Simulation summary

1. OsGe (P2₁3): PBEsol formation energy per atom 0.08 eV per atom
2. Rb₂LiRhBr₆ (P3̄m1): PBEsol (remark: doubtful) harmonic mean of the directional hole effective masses 2.363 m_0
3. zinc-blende ZnSe: HSE06 calculated smallest direct gap 2.511 eV [observed: band gap 2.8 eV (cubic)]
4. Cd₂HgMgTe₄ (Pmm2): evGW0@r²SCAN calculated band gap 1.63 eV
5. TiZnGa (P6̄m2): MS2 formation energy per atom -0.39 eV per atom
6. Sc₂TiMnAu₈ (I4/mmm): optB86b-vdW+SOC average DOS within approximately ±0.4 eV of the Fermi level 0.391 states/eV per atom, maximum local spin moment 3.929 μ_B, largest orbital moment magnitude on any atom 0.041 μ_B
7. SrTl (Pm3̄m), same cell size and shape as SrCd: PBEsol (remark: without LO-TO splitting) maximum zone-center phonon frequency (no LO-TO splitting) 98 cm^-1
8. TiPdSn (P63/mmc): LAK atomic volume 18.3 Å³/atom